Q: What does r²SCAN+rVV10 give for ordered WSe1.5S0.5 (Cm) (-1.5% equibiaxial strain in (100))?
A: The hole mass (harmonic mean over directions) is 0.902 m_e, the energy relative to the unstrained cell is 7.456 meV/atom and the mean in-plane stress, positive in tension is -4.002 GPa.

Task: estimate the BLYP result for Al2GaN4Y (Pm).
Answer: hole mass (harmonic mean over directions) 2.748 m_e